Q: What does PBE+D3(BJ) give for a nanosheet of BiSb₃Se₂Te₄ [Cm, No. 8] (2 layers)?
A: The E_vac − E_VBM is 4.77 eV.